Calculated properties

Q: What does r2SCAN-D4//ωB97X-D3(BJ) give for the gas-phase dissociative ionization e⁻ + ZnHBr → ZnBr + H⁺ + 2 e⁻ (remark: not checked against measurements)?
A: The reaction threshold energy from thermochemistry at 0 K is 16.88 eV.

Q: What does PBE0-D3(BJ)//ωB97X-D3(BJ) give for the electron-induced dipolar dissociation of gaseous Mo(O)HCl into Cl⁻ and Mo(O)H⁺ (remark: not checked against measurements)?
A: The reaction threshold energy from thermochemistry at 0 K is 9.07 eV.

Q: What does B2GP-PLYP-D3(BJ)//ωB97X-D3(BJ) give for the gas-phase dissociative electron attachment e⁻ + WF5(SMe) → WF5⁻ + SMe (remark: not checked against measurements)?
A: The reaction threshold energy from thermochemistry at 0 K is 0.22 eV.

Task: estimate the r2SCAN-D4//ωB97X-D3(BJ) result for the electron-attachment-induced cleavage of vapor-phase AlHF2 into neutral AlF2 and the atomic hydrogen anion (remark: not checked against measurements).
Answer: reaction threshold energy from thermochemistry at 0 K 2.78 eV

Task: estimate the B2GP-PLYP-D3(BJ)//ωB97X-D3(BJ) result for the electron-induced dipolar dissociation of gaseous F3NO into O⁻ and NF3⁺ (remark: not checked against measurements).
Answer: reaction threshold energy from thermochemistry at 0 K 13.98 eV

Q: What does r2SCAN-D4//ωB97X-D3(BJ) give for the gas-phase dissociative ionization e⁻ + IrH(chd) → Ir(chd)⁺ + H + 2 e⁻ (chd: 1,3-cyclohexadiene) (remark: not checked against measurements)?
A: The reaction threshold energy from thermochemistry at 0 K is 9.89 eV.

Task: estimate the r2SCAN-D4//ωB97X-D3(BJ) result for the gas-phase dissociative ionization e⁻ + LaCp → La⁺ + Cp + 2 e⁻ (remark: not checked against measurements; a ground state's spin is unsure; an atom's spin-orbit lowering may be too small).
Answer: reaction threshold energy from thermochemistry at 0 K 9.51 eV

Task: estimate the B2GP-PLYP-D3(BJ)//ωB97X-D3(BJ) result for the gas-phase ion-pair formation e⁻ + Pd(acac) → Pd⁺ + acac⁻ + e⁻ (acac: acetylacetonato) (remark: not checked against measurements).
Answer: reaction threshold energy from thermochemistry at 0 K 8.14 eV

Q: What does B2GP-PLYP-D3(BJ)//ωB97X-D3(BJ) give for the gas-phase ion-pair formation e⁻ + Si(NHMe) → Si⁻ + NHMe⁺ (rearranged) + e⁻ (remark: not checked against measurements)?
A: The reaction threshold energy from thermochemistry at 0 K is 8.85 eV.

Task: estimate the B2GP-PLYP-D3(BJ)//ωB97X-D3(BJ) result for the gas-phase dissociative ionization e⁻ + GeEtCl → GeEt⁺ + Cl + 2 e⁻ (remark: not checked against measurements).
Answer: reaction threshold energy from thermochemistry at 0 K 10.96 eV

Q: What does CCSD(T)//ωB97X-D3(BJ) give for the production of SH⁻ plus Ti(SH)2 by dissociative attachment of a free electron to vapor-phase Ti(SH)3 (remark: not checked against measurements)?
A: The reaction threshold energy from thermochemistry at 0 K is 1.26 eV.

Q: What does ωB97M-V//ωB97X-D3(BJ) give for the gas-phase dissociative ionization e⁻ + ZrCpMe → ZrCp⁺ + CH3 + 2 e⁻ (remark: not checked against measurements)?
A: The reaction threshold energy from thermochemistry at 0 K is 8.45 eV.

Q: What does ωB97M-V//ωB97X-D3(BJ) give for the electron-attachment-induced fragmentation of vapor-phase WCl5(AsH3) into WCl4(AsH3)⁻ and neutral Cl (remark: not checked against measurements; far from the other functionals)?
A: The reaction threshold energy from thermochemistry at 0 K is 0.24 eV.

Task: estimate the ωB97M-V//ωB97X-D3(BJ) result for the gas-phase dissociative ionization e⁻ + GaEt2 → GaEt⁺ + C2H5 + 2 e⁻ (remark: not checked against measurements).
Answer: reaction threshold energy from thermochemistry at 0 K 8.57 eV

Task: estimate the r2SCAN-D4//ωB97X-D3(BJ) result for the gas-phase dissociative electron attachment e⁻ + BMe3(AsH3) → BMe2(AsH3)⁻ (rearranged) + CH3 (remark: not checked against measurements).
Answer: reaction threshold energy from thermochemistry at 0 K 0.35 eV

Q: What does PBE0-D3(BJ)//ωB97X-D3(BJ) give for the gas-phase dissociative ionization e⁻ + Ti(iPr)Cl3 → Ti(iPr)Cl2 + Cl⁺ + 2 e⁻ (remark: not checked against measurements)?
A: The reaction threshold energy from thermochemistry at 0 K is 17.19 eV.

Task: estimate the B2GP-PLYP-D3(BJ)//ωB97X-D3(BJ) result for the gas-phase dissociative electron attachment e⁻ + MoMeF → MoMe + F⁻ (remark: not checked against measurements).
Answer: reaction threshold energy from thermochemistry at 0 K 1.82 eV

Q: What does CCSD(T)//ωB97X-D3(BJ) give for the gas-phase dissociative ionization e⁻ + IrF5 → IrF4⁺ + F + 2 e⁻ (remark: not checked against measurements; a ground state's spin is unsure)?
A: The reaction threshold energy from thermochemistry at 0 K is 13.99 eV.

Task: estimate the B2GP-PLYP-D3(BJ)//ωB97X-D3(BJ) result for the gas-phase dissociative ionization e⁻ + BO2 → BO⁺ + O + 2 e⁻ (remark: not checked against measurements).
Answer: reaction threshold energy from thermochemistry at 0 K 18.46 eV

Q: What does r2SCAN-D4//ωB97X-D3(BJ) give for the gas-phase dissociative ionization e⁻ + Rh(MeCp)(C2H4)2 → Rh(C2H4)2⁺ + MeCp + 2 e⁻ (remark: not checked against measurements; a ground state's spin is unsure)?
A: The reaction threshold energy from thermochemistry at 0 K is 10.20 eV.

Task: estimate the ωB97M-V//ωB97X-D3(BJ) result for electron-impact cracking of SnHF2 gas to SnHF⁺ + F + 2e⁻ (remark: not checked against measurements).
Answer: reaction threshold energy from thermochemistry at 0 K 12.85 eV

Q: What does PBE0-D3(BJ)//ωB97X-D3(BJ) give for the gas-phase ion-pair formation e⁻ + GaMe2(hfac) → GaMe2⁺ + hfac⁻ + e⁻ (hfac: hexafluoroacetylacetonato) (remark: not checked against measurements)?
A: The reaction threshold energy from thermochemistry at 0 K is 6.73 eV.

Task: estimate the B2GP-PLYP-D3(BJ)//ωB97X-D3(BJ) result for the gas-phase dissociative electron attachment e⁻ + MoMeF4 → MoMeF3 + F⁻ (remark: not checked against measurements).
Answer: reaction threshold energy from thermochemistry at 0 K 0.74 eV

Q: What does r2SCAN-D4//ωB97X-D3(BJ) give for the gas-phase dissociative electron attachment e⁻ + Se(SiMe3)F → SeF + SiMe3⁻ (remark: not checked against measurements)?
A: The reaction threshold energy from thermochemistry at 0 K is 2.57 eV.

Task: estimate the B2GP-PLYP-D3(BJ)//ωB97X-D3(BJ) result for the gas-phase dissociative ionization e⁻ + MoH(CO)2 → Mo(CO)2 + H⁺ + 2 e⁻ (remark: not checked against measurements; a ground state's spin is unsure).
Answer: reaction threshold energy from thermochemistry at 0 K 16.30 eV

Task: estimate the ωB97M-V//ωB97X-D3(BJ) result for the gas-phase dissociative electron attachment e⁻ + CH2NHMe → NHMe + CH2⁻ (parent molecule: methylaminomethyl radical) (remark: not checked against measurements).
Answer: reaction threshold energy from thermochemistry at 0 K 3.62 eV

Task: estimate the CCSD(T)//ωB97X-D3(BJ) result for the reaction Co(O2CH)(g) + e⁻ → Co⁺(g) + O2CH(g) + 2e⁻ (remark: not checked against measurements).
Answer: reaction threshold energy from thermochemistry at 0 K 11.69 eV

Q: What does PBE0-D3(BJ)//ωB97X-D3(BJ) give for the gas-phase dissociative electron attachment e⁻ + TiF3(NMe2) → TiF2(NMe2)⁻ + F (remark: not checked against measurements; a ground state's spin is unsure)?
A: The reaction threshold energy from thermochemistry at 0 K is 5.19 eV.

Task: estimate the r2SCAN-D4//ωB97X-D3(BJ) result for electron-impact cracking of PO2Br gas to PO2⁺ + Br + 2e⁻ (remark: not checked against measurements).
Answer: reaction threshold energy from thermochemistry at 0 K 13.71 eV

Q: What does r2SCAN-D4//ωB97X-D3(BJ) give for the gas-phase dissociative electron attachment e⁻ + (SiH3)2O → SiH3 + SiH3O⁻ (remark: not checked against measurements)?
A: The reaction threshold energy from thermochemistry at 0 K is 2.06 eV.

Q: What does PBE0-D3(BJ)//ωB97X-D3(BJ) give for the gas-phase dissociative electron attachment e⁻ + GeEt3Cl → GeEt2Cl + C2H5⁻ (remark: not checked against measurements)?
A: The reaction threshold energy from thermochemistry at 0 K is 3.51 eV.

Task: estimate the CCSD(T)//ωB97X-D3(BJ) result for the gas-phase dissociative ionization e⁻ + TiF2 → TiF⁺ + F + 2 e⁻ (remark: not checked against measurements).
Answer: reaction threshold energy from thermochemistry at 0 K 13.51 eV